Computed values

lithium titanium vanadium oxide (LiTi₂V₂O₆) (C2, monoclinic) was studied in r2SCAN, where its calculated VBM–CBM gap equals 0.25 eV.
Within PBE, the Ti-Nb compound TiNb (Cmmm, orthorhombic) is found to have a density of 6.64 g/cm³, an E_coh of 6.10 eV atom⁻¹ and a total density of states (TDOS) at EF of 1.75 per eV per atom.
Within r2SCAN, thulium platinum phosphide (TmPtP) (P6̄m2, hexagonal) is found to have a density of 11.92 g/cm³ and a total density of states (TDOS) at EF of 0.33 per eV per atom.
U₃O₁₁H₄ (P1, triclinic) was studied in r2SCAN+rVV10, where its average volume per atom equals 12.6 Å3/atom.
the U-W-Os compound U₂WOs₂ (Cmcm, orthorhombic) (nonmagnetic calculation) was studied in r2SCAN, where its bulk modulus B equals 229 GPa.
Al₂Ba₃O₅Cl₂ (I4/mmm, tetragonal) was studied in HSE06, where its calculated VBM–CBM gap equals 4.53 eV.
Within PBE, neptunium zinc silicide (NpZn₂Si₂) (I4/mmm, tetragonal) is found to have a maximum magnetic moment on an individual atom of 3.54 μB, a saturation magnetic polarisation Js of 0.00 T, an unsigned degree of spin polarisation at EF of 0.0 % and a lowest energy among non-FM spin configurations, referenced to FM of -44 meV per magnetic atom.
Within r2SCAN, V4Al (I4/mmm) (no spin) is found to have a density of 5.60 g/cm³, an E_coh of 4.58 eV atom⁻¹ and a total density of states (TDOS) at EF of 0.98 per eV per atom.
Within r2SCAN, Ca3GdSi8 (P-4m2) is found to have a maximum magnetic moment on an individual atom of 7.05 μB, a saturation magnetic polarisation Js of 0.00 T, an unsigned degree of spin polarisation at EF of 0.0 % and a lowest energy among non-FM spin configurations, referenced to FM of -1 meV per magnetic atom.
Within r2SCAN, CdInAlTe4 (I-4) is found to have a heat of formation of -0.54 eV atom⁻¹.
Within vdW-DF-cx, Ca₅TeSe₄ (I4/mmm, tetragonal) is found to have a net magnetic moment μ of 0.00 μ_B/atom.
barium chromium sulfide (Ba₂CrS₄) (Cmcm, orthorhombic) was studied in r2SCAN, where its net magnetic moment μ equals 0.29 μ_B/atom.
Within r2SCAN+rVV10, indium rhodium oxide (InRhO₃) (Pnma, orthorhombic) is found to have an average volume per atom of 10.9 Å3/atom.
Within r2SCAN, the Sc-Ru-In-Ga compound Sc₁₂Ru₄InGa (Immm, orthorhombic) is found to have a heat of formation of -0.46 eV atom⁻¹.
BaGeH₃ (C2, monoclinic) was studied in HSE06, where its net magnetic moment μ equals 0.00 μ_B/atom.
Within r2SCAN, CrTaO4 (I41md) is found to have a maximum magnetic moment on an individual atom of 2.41 μB, a saturation magnetic polarisation Js of 0.00 T and a lowest energy among non-FM spin configurations, referenced to FM of -2 meV per magnetic atom.